First-principles data

α-Al2O3 (R-3c), Cl on O's site next to Zn on Al's site, charge +1, spin 1/2, about C1 symmetry, nucleus: Al with 5 O at 1.78 to 2.03 Å and 1 Cl at 2.25 Å, 2.03 Å from the atom with the most spin by r²SCAN on HSE06 geometries (remark: the sign means little, as η is near 1) => quadrupole coupling constant C$_{Q}$(²⁷Al) 4.77 MHz
aluminum nitride (AlN), carbon-gallium pair (C$_\text{N}$–Ga$_\text{Al}$), charge +1, spin 1, about C1 symmetry, nucleus: Al with 3 N at 1.85 Å and 1 C at 2.15 Å, 2.15 Å from the atom with the most spin by PBEsol on HSE06 geometries => quadrupole coupling constant C$_{Q}$(²⁷Al) 15.8 MHz, N↑ − N↓ in the atom's Voronoi cell 0.067 electrons